Calculated properties

Task: estimate the optB88-vdW//rev-vdW-DF2 result for the decomposition of MoF6* to MoF5* + F* over silicon-terminated tetragonal MoSi2(112) with preadsorbed iodine (4.8 atoms/nm²) (lateral cell area: 1.24 nm²) (remark: the same calculation in rev-vdW-DF2 missed its lab check on clean surfaces' barriers; the surface itself rearranges; the layer rearranges into a higher form than its reference, and a lower one may exist; the clean surface's value is doubtful).
Answer: energy of the transition state less that on the clean surface, both relative to the gas 1.36 eV

Task: estimate the r2SCAN+rVV10//rev-vdW-DF2 result for the reaction SiHCl3* → SiHCl2* + Cl* on Si-terminated TaSi2(10-12) precovered with 17.7 Ta per nm² (1.53 nm² cell) (remark: the same calculation in rev-vdW-DF2 missed its lab check on clean surfaces' barriers; the layer has a lower arrangement that the search missed; the saddle is mainly another motion than the bond's breaking; the clean surface's value is doubtful; further bonds break past the saddle; it binds differently on the clean surface).
Answer: energy of the transition state less that on the clean surface, both relative to the gas -1.16 eV

Q: What does optB88-vdW//rev-vdW-DF2 give for the reaction Ti(C6H6)2* → Ti(cyclo[CCHCHCHCHCH])(C6H6)* + H* on Si-terminated C54-TiSi2(111) precovered with 5.5 I per nm² (lateral cell area: 1.82 nm²) (remark: the same calculation in rev-vdW-DF2 missed its lab check on clean surfaces' barriers; the barrier may be too low, as DFT didn't follow the whole path; it binds differently on the clean surface)?
A: The energy of the transition state less that on the clean surface, both relative to the gas is -0.04 eV.

Task: estimate the r2SCAN+rVV10//rev-vdW-DF2 result for MoOF4(ads) → MoOF3(ads) + F(ads) on Mo(110) at a B precoverage of 23.2 nm⁻² (lateral cell area: 1.12 nm²) (remark: the same calculation in rev-vdW-DF2 missed its lab check on clean surfaces' barriers; DFT didn't follow the whole path; it binds differently on the clean surface).
Answer: energy of the transition state less that on the clean surface, both relative to the gas 3.46 eV

Q: What does RPBE//rev-vdW-DF2 give for SiH2Cl2(ads) → SiHCl2(ads) + H(ads) on Mo3Si(110) (Si termination, F precoverage 14.8 nm⁻²) (lateral cell area: 1.35 nm²) (remark: the layer has a lower arrangement that the search missed; the surface itself rearranges; counts from the reactant's rearranged layer; may include a further rebuilding of the surface; it binds differently on the clean surface)?
A: The energy of the transition state less that on the clean surface, both relative to the gas is 3.15 eV.

Q: What does RPBE//rev-vdW-DF2 give for the reaction Rh(acac)(CO)2* + O* → Rh(CH3C(O)CHC(CH2)O)(CO)2* + OH* on Rh(211) precovered with 7.9 O per nm² (1.78 nm² cell, acac: acetylacetonate) (remark: the barrier may be too high, as the path starts above the reactants' lowest state; the layer rearranges into a higher form than its reference, and a lower one may exist; it binds differently on the clean surface; the clean surface's cell may differ in width)?
A: The energy of the transition state less that on the clean surface, both relative to the gas is 4.36 eV.

Q: What does RPBE//rev-vdW-DF2 give for dissociation of adsorbed SiH2I2 into SiH2I* and I* on the Ru/Si-terminated (110) surface of CsCl-type RuSi at a F precoverage of 12.3 nm⁻² (lateral cell area: 0.97 nm²) (remark: the layer has a lower arrangement that the search missed; the surface itself rearranges; counts from the reactant's rearranged layer; the top may be too high, as its layer is in a higher form than the reactant's; may include a further rebuilding of the surface; only an estimate, as no saddle converged; it binds differently on the clean surface; the clean surface's value is doubtful; further bonds break past the saddle)?
A: The energy of the transition state less that on the clean surface, both relative to the gas is 3.26 eV.

Task: estimate the optB88-vdW//rev-vdW-DF2 result for the reaction Ir(EtCp)(chd)* + O* → Ir(cyclo[CH2CHCHCHCHCH])(EtCp)* + OH* on Ir(211) precovered with 7.7 O per nm² (1.82 nm² cell, chd: 1,3-cyclohexadiene) (remark: the same calculation in rev-vdW-DF2 missed its lab check on clean surfaces' barriers; the clean surface's cell may differ in width; it binds differently on the clean surface).
Answer: energy of the transition state less that on the clean surface, both relative to the gas 3.25 eV

Task: estimate the optB88-vdW//rev-vdW-DF2 result for Al(CH3)2Cl(ads) → Al(CH3)2(ads) + Cl(ads) on Al3Ta(110) (Al termination, I precoverage 5.7 nm⁻²) (lateral cell area: 1.4 nm²) (remark: the same calculation in rev-vdW-DF2 missed its lab check on clean surfaces' barriers; the layer rearranges into a higher form than its reference, and a lower one may exist; the clean surface was searched harder than the layer; it binds differently on the clean surface; the clean surface's value is doubtful).
Answer: energy of the transition state less that on the clean surface, both relative to the gas 0.38 eV

Q: What does RPBE//rev-vdW-DF2 give for the reaction SiH2I2* → SiHI2* + H* on Si-terminated NiSi2(111) precovered with 15.6 Si per nm² (1.15 nm² cell) (remark: a lower path, on which other bonds change too, may exist; only an estimate, as no saddle converged; it binds differently on the clean surface)?
A: The energy of the transition state less that on the clean surface, both relative to the gas is -0.01 eV.

Task: estimate the r2SCAN+rVV10//rev-vdW-DF2 result for the reaction Pt(CH3)3(Cp)* → Pt(CH3)3* + (Cp)* on Si-terminated PtSi(011) (axes b < a < c) precovered with 3.8 CH3 per nm² (lateral cell area: 1.58 nm²) (remark: the same calculation in rev-vdW-DF2 missed its lab check on clean surfaces' barriers; the barrier may be too high, as the path starts above the reactants' lowest state; the saddle has no imaginary mode on a rigid slab; the clean surface's value is doubtful; it binds differently on the clean surface; further bonds break past the saddle).
Answer: energy of the transition state less that on the clean surface, both relative to the gas -0.23 eV

Q: What does optB88-vdW//rev-vdW-DF2 give for the dissociation of adsorbed CH3CH(CH3)OH into CH3CH(CH2)OH* and H* on Ru(0001) carrying 0.6 p-cymene per nm² (1.59 nm² cell, cymene: p-cymene) (remark: the same calculation in rev-vdW-DF2 missed its lab check on clean surfaces' barriers; the clean surface's cell may differ in width)?
A: The energy of the transition state less that on the clean surface, both relative to the gas is 0.12 eV.

Q: What does RPBE//rev-vdW-DF2 give for SiH3CH3* → SiH2CH3* + H* on NbSi2(10-12), Si-terminated, 3.9 N(CH3)2 nm⁻² precoverage (lateral cell area: 1.53 nm²) (remark: the layer rearranges into a higher form than its reference, and a lower one may exist; it binds differently on the clean surface)?
A: The energy of the transition state less that on the clean surface, both relative to the gas is 1.19 eV.

Task: estimate the r2SCAN+rVV10//rev-vdW-DF2 result for SiH3N(CH3)2* → N(CH3)2* + SiH3* on Cp-precovered (1.9 nm⁻²) Co/Si-terminated CoSi(100) (lateral cell area: 1.56 nm²) (remark: the same calculation in rev-vdW-DF2 missed its lab check on clean surfaces' barriers; the slab's lower magnetic state isn't used; the clean surface's cell may differ in width).
Answer: energy of the transition state less that on the clean surface, both relative to the gas 0.26 eV

Q: What does rev-vdW-DF2 give for the reaction Sc(Cp)* → Sc(cyclo[CCHCHCHCH])* + H* on Al/Sc-terminated Al3Sc(111) precovered with 6.9 Sc per nm² (lateral cell area: 1.16 nm²) (remark: this method missed its lab check on clean surfaces' barriers)?
A: The energy of the transition state less that on the clean surface, both relative to the gas is -1.53 eV.

Task: estimate the RPBE//rev-vdW-DF2 result for the reaction Co(Me-amd)2* → Co(CH3NC(CH2)NCH3)(Me-amd)* + H* on Si-terminated CoSi2(111) precovered with 6.1 Co per nm² (1.49 nm² cell, Me-amd: N,N'-dimethylacetamidinate) (remark: the program warned about an electronic state; the clean surface was searched harder than the layer; it binds differently on the clean surface).
Answer: energy of the transition state less that on the clean surface, both relative to the gas 0.25 eV